- polar orthorhombic (Pca21) Hf0.5Zr0.5O2 with Lu on 12.5% of the cation sites and Nb on 12.5% of the cation sites, stress-free, one quasi-random Hf12Zr12Lu4Nb4O64 cell, uniform polarization reversal through the tetragonal structure: GGA-PBEsol (remark: not checked against measurements) polarization switching barrier 43.9 meV per formula unit, end-point energy difference of the switching path (final minus initial) at fixed dopant arrangement -2.6 meV per formula unit, spontaneous polarization P_s (half the switched charge along c) 54.7 μC/cm²
- gas-phase dissociative electron attachment e⁻ + MoMeCl3 → MoMeCl2 + Cl⁻: ωB97M-V//ωB97X-D3(BJ) (remark: not checked against measurements) thermodynamic threshold (T = 0 K) 0.10 eV
- MoH(O)F3···BH2F product complex formed by gas-phase ligand exchange between MoOF4 and BH3, singlet: PBE0-D3(BJ)//ωB97X-D3(BJ) (remark: not checked against measurements) H_rel (298 K, separated reactants as zero) -57.9 kJ mol⁻¹
- loss of a single Cl ligand (Al(acac)Cl2* → Al(acac)Cl* + Cl*) on IrAl(110) with mixed Al/Ir termination, acac: acetylacetonate: optB88-vdW//rev-vdW-DF2 (remark: this method puts whole depositions too far uphill) ΔE_rxn (species adsorbed separately) -0.22 eV